First-principles data

compound, symmetry, system, method, E_surf [J m-2]
Ag4Zn3, #139, "(100) slab, 4.6 Å thin film", GGA-PBEsol, 1.24